First-principles data

formula & space group & system & method & result \\
\hline
monoclinic tritin tetraoxide (Sn3O4) & No. 14 & biaxially strained by +3% in the (100) plane & r²SCAN+rVV10 & lattice parameter along the a axis 7.980 angstrom; lattice constant b 4.992 angstrom; c-axis length 5.934 angstrom; mass per unit volume 5.925 g/cm³; average nearest-neighbour interatomic distance 2.081 angstrom; shortest Sn–X distance (X in the first shell) 2.062 angstrom \\
rhombohedral ordered Ba0.5Sr0.5Ni3 & No. 166 & - & DFT-PBEsol & calculated energy gap 0.0 eV \\